r2SCAN+rVV10 gives rhombohedral Ca2PbI6 (R-3) a net magnetization of 0.0 μB/atom. DD-r2SCANH with spin-orbit coupling predicts that Li2ZrBr4Cl2 (Cc) has a calculated E_gap of 5.3 eV. DFT (PBE) predicts that monoclinic Bi2Br3F3 (C2/m) has a net magnetization of 0.0 μB/atom. DFT (r2SCAN) predicts that monoclinic Ba3NiSb6 (C2/m) has a V/N of 34 Å³/atom. r2SCAN+rVV10 gives rhombohedral ScBr3 (scandium(III) bromide) (R-3c) a net magnetization of 0.0 μB/atom. DFT (r2SCAN) predicts that orthorhombic LiInHfO4 (Imma) has an enthalpy of formation of -2.7 eV per atom. DFT (r2SCAN) gives triclinic ordered Cd0.5Zn0.5VO3 (P-1) a calculated smallest direct gap of 1.04 eV. DFT (r2SCAN) predicts that Ruddlesden–Popper Sr3Co2O5Cl2 has a spin polarisation of the current along its most favourable direction of 0.0 %, a largest altermagnetic band splitting of 0.00 eV and a mean altermagnetic band splitting of 0.000 eV. DFT (r2SCAN) gives TiVBN (Cmcm) a modulus of rigidity of 212 GPa and a Young modulus of 510 GPa. Experimentally, La2S3 (Pnma) has a density of 4.9 g/cm³ (α, pycnometry). Experimentally, La2S3 (phase not stated) has a cohesive energy of 6.04 eV per atom (heats of formation). r2SCAN+rVV10 predicts that alpha-dilanthanum trisulfide has a ρ of 4.98 g cm⁻³ and an energy of cohesion of 6.08 eV per atom. r2SCAN+rVV10 gives tetragonal SnI2F2 (I4/mmm) a V/N of 29 Å³/atom. PBEsol+DMFT at 600 K with a fixed double counting predicts that tetragonal Mn3Ni2Al (P4/mmm) (double counting: fixed, kelvin: 600) has a magnetic-ion PDOS normalized to the total DOS at the poorer DMFT gap edge (0 when the gap is absent or determined by a wide band) of 0.0 %. DFT (r2SCAN) gives orthorhombic CdGeN2 (cadmium germanium nitride) (Pna21) a −ΔE_rxn for O2 uptake of 5.25 eV per molecule and a gravimetric O2 uptake in the first step of 15.0 %. r2SCAN+rVV10 predicts that hexagonal La3SbSe2 (P63/mmc) has an enthalpy of formation of -2.0 eV per atom. DFT (r2SCAN) predicts that HfZrCuP2 (P-3m1) has a calculated E_gap of 0.0 eV. DFT (r2SCAN) gives cubic LiGaSi (F-43m) a ρ of 3.51 g cm⁻³, a formation energy with respect to competing phases of 37 meV/atom and an energy of cohesion of 3.24 eV per atom. hybrid DFT (HSE06) gives MgAgAs-type LuPtSb a calculated E_gap of 0.4 eV. r2SCAN+U predicts that tetragonal spinel CoV2O4 (species: O2) has a −ΔE_rxn for O2 uptake of 4.02 eV per molecule and a gravimetric O2 uptake in the first step of 6.3 %. DFT (r2SCAN) predicts that cubic Sr2ZnH6 (Fm-3m) has a ρ of 3.87 g cm⁻³, a formation energy with respect to competing phases of 69 meV/atom and an energy of cohesion of 2.55 eV per atom. hybrid DFT (HSE06) gives PbSnF8 (Cmmm) a calculated smallest direct gap of 4.07 eV. r2SCAN+rVV10 predicts that tetragonal Tl2MnCrCl6 (I4/mmm) has a net magnetization of 0.0 μB/atom. DFT (r2SCAN) gives monoclinic Li4Sr3Ge2N6 (C2/m) a ρ of 4.46 g cm⁻³ and an energy of cohesion of 3.94 eV per atom. DFT (r2SCAN) predicts that trigonal Sr5CaSn3 (P3m1) has an enthalpy of formation of -0.7 eV per atom. r2SCAN+rVV10 predicts that Cu3O4 (C2/m) has a V/N of 10 Å³/atom. DFT (r2SCAN) predicts that SrCdGe (Pnma) has an enthalpy of formation of -0.6 eV per atom. DFT (r2SCAN) predicts that kagome iron monogermanide has a ρ of 7.27 g cm⁻³, a formation energy with respect to competing phases of 58 meV/atom, an energy of cohesion of 4.26 eV per atom and a DOS(E_F) of 0.64 per eV per atom. DFT (r2SCAN) gives rhombohedral LiMn2Rh5Sb2 (R3m) a modulus of rigidity of 53 GPa and a Young modulus of 145 GPa. DFT (r2SCAN) predicts that orthorhombic Rb4CO2(C2O4)2 (Amm2) has an enthalpy of formation of -1.6 eV per atom. HSEsol predicts that orthorhombic ZrI2Br (Amm2) has a calculated E_gap of 0.8 eV. r2SCAN0 predicts that rhombohedral KAsF6 (potassium hexafluoroarsenate(V)) (R-3m) has an enthalpy of formation of -2.7 eV per atom. DFT (r2SCAN) predicts that trigonal Co4N (tetracobalt nitride) (P-3m1) has a net magnetization of 0.0 μB/atom. r2SCAN+U+rVV10 predicts that rhombohedral CsMnCl3 (caesium manganese chloride) (R-3m) has a calculated smallest direct gap of 4.50 eV.